Computed values

- PtSnO4 [P2/m]: r2SCAN meta-GGA volume 11.5 Å³/atom
- δ-GaSe [P63mc]: r2SCAN+D4 formation energy -0.68 eV/atom [experimental value: GaSe (phase not stated): formation enthalpy = -158.99 kJ/mol, or -0.82391 eV/atom (298 K)]
- ZnTe [F-43m]: HSEsol magnetic moment 0.00 μB/atom
- three-layer Aurivillius La₂Bi₂Ti₃O₁₂: r2SCAN meta-GGA magnetic moment 0.00 μB/atom
- TeSe5 [C2], (111) surface: r2SCAN+rVV10 surface energy 0.26 J/m2
- P4O7 [P21/c]: r2SCAN+rVV10 density 2.57 g/cm³, energy above competing phases 120 meV/atom, cohesive energy 4.91 eV/atom
- Zr₄CoCu [P4/mcc]: DFT-LDA bulk modulus 130 GPa
- Mn₃Ga₂O₈ [C2/m]: r2SCAN+U formation energy -2.02 eV/atom
- TiTa₂C₃ [Immm], In as a dilute alloying solute: r2SCAN meta-GGA heat of solution of In 3.82 eV, heat of solution of In at saturation 3.82 eV, change of volume by one atom of In 6.1 Å³
- SrSc2O4 [Cmcm], (130) surface: r2SCAN meta-GGA surface energy 0.91 J/m2
- ordered Ga₀.₇₅Al₀.₂₅P [I4̄2m]: r2SCAN meta-GGA calculated band gap 1.89 eV
- CuMg₈Al₁₅O₃₂ [R3̄m]: r2SCAN meta-GGA (remark: the magnetic order is undecided) largest atomic moment 1.03 μB, magnetisation 0.04 T, lead of parallel spins over the best other order 0.0 meV per magnetic atom
- Sr2CuO2Br [R-3m], (10-14) surface: r2SCAN+rVV10 surface energy 0.63 J/m2
- Zr2PdGa3 [Cm], (20-1) surface: r2SCAN meta-GGA surface energy 1.58 J/m2
- anticotunnite Cs₂Se, hydrogen in an interstitial position (Hᵢ): the study of a defect (r2SCAN+rVV10, against HSE06's band edges) defect's formation energy in mid-gap, under the growth that favours it 1.46 eV
- Nd2Ni12P7 [P-6]: r2SCAN meta-GGA bulk modulus 176 GPa